Calculated properties

r²SCAN run on monoclinic Pt4CuSn intermetallic (space group C2/m) finished: intensity reflection coefficient at 450 nm = 49 %, intensity reflection coefficient at 550 nm = 58 %, intensity reflection coefficient at 633 nm = 62 %, intensity reflection coefficient at 650 nm = 63 %
r2SCAN + SOC run on orthorhombic TaV3Mn4 intermetallic (space group Pmmm) finished: Ta orbital moment for magnetization along the a axis = -0.043 μB, mL(Ta) with spins along the c direction = -0.048 μB
r²SCAN run on orthorhombic AcP3N6 (space group Ibam) finished: me* (DOS) = 0.75 m₀, conduction band effective density of states Nc at 300 K = 1.6e+19 cm^-3, energy distance from the lowest conduction band to the next = 1.00 eV, hole mass = 1.2 m₀, effective hole mass for density of states calculations = 3.4 m₀, effective valence band density of states (300 K) = 1.6e+20 cm^-3
r²SCAN run on monoclinic Cu2PO4F (space group C2/c) finished: largest local spin moment inside an integration sphere = 0.72 μB, energy of the lowest competing magnetic order relative to the lowest altermagnetic order = -5.4 meV per magnetic atom
r²SCAN run on orthorhombic YIrB4 (yttrium iridium boride) (space group Pbam) finished: L* = 67, redness (a*) = 1, colour coordinate b* = -3, chroma (C*ab) = 3
r2SCAN+rVV10 run on BaPbSnCl6 (space group P42nm) finished: heat of formation = -1.8 eV atom⁻¹
r2SCAN+U+rVV10 run on rhombohedral PbMnCl6 (lead manganese chloride) (space group R-3m) finished: effective mass of electrons in the (001) plane = 1.8 m₀, electron effective mass me* along the c direction = 1.5 m₀
r²SCAN run on La4RhAgAu2 (space group R-3m) finished: average Bader volume of La = 22.8 Å3, average Bader volume of Rh = 28.6 Å3, average Bader volume of Ag = 27.3 Å3, average Bader volume of Au = 30.4 Å3
r2SCAN+rVV10 shifted to the HSE06 gap run on triclinic C10H13NO4 (space group P-1) finished: long-wavelength limit of the optical refractive index n∞ = 1.67, electronic contribution to the dielectric constant = 2.78, refractive index at 589 nm = 1.70, optical birefringence (λ → ∞) = 0.291, Δn(589 nm) = 0.333, Abbe's number = 28
r2SCAN+rVV10 run on monoclinic CsRb3Au2P2 (cesium rubidium gold phosphide) (space group Pm) finished: calculated lowest direct bandgap including spin-orbit interaction = 0.97 eV
r²SCAN run on monoclinic Rb3Cu8S6 (rubidium copper sulfide) (space group C2/m) finished: average Bader volume of Rb = 26.2 Å3, average Bader volume of Cu = 12.7 Å3, average Bader volume of S = 24.3 Å3
r²SCAN run on Ca2IrZn3Ga4 (space group P-4m2) finished: EFG Vzz (Ca) = -0.61 ×10²¹ V/m², EFG asymmetry parameter η at the Ca site = 0.25, Ca quadrupolar coupling constant CQ (absolute value) = 0.598 MHz, highest-frequency Ca NQR line = 0.127 MHz
r²SCAN run on tetragonal Ti5SiB2 (space group I4/mcm) finished: 3d orbital population per Ti atom (occupied states) = 2.9, Ti 3d-band center vs. EF (occupied states) = -1.71 eV, 3p orbital population per Si atom (occupied states) = 3.3, Si 3p-band center vs. EF (occupied states) = -2.99 eV, 2p orbital population per B atom (occupied states) = 2.8, B 2p-band center vs. EF (occupied states) = -2.87 eV
r2SCAN+rVV10 run on orthorhombic CsZnScTe3 (cesium zinc scandium telluride) (space group Cmcm) finished: Bader partial charge averaged over Cs sites = 0.78 e, Bader partial charge averaged over Zn sites = 0.53 e, Bader partial charge averaged over Sc sites = 1.72 e, Bader partial charge averaged over Te sites = -1.01 e
r²SCAN run on orthorhombic Fe2CoRuP2 (iron cobalt ruthenium phosphide) (space group Pmc21) finished: resistivity × MFP, worst axis = 34.0 ×10⁻¹⁶ Ω m², transport spin polarisation = 34 %
r2SCAN+rVV10 run on trigonal KLi2AcBi2 intermetallic (space group P-3m1) finished: Bader partial charge averaged over K sites = 0.73 e, Bader partial charge averaged over Li sites = 0.86 e, Bader partial charge averaged over Ac sites = 1.69 e, Bader partial charge averaged over Bi sites = -2.07 e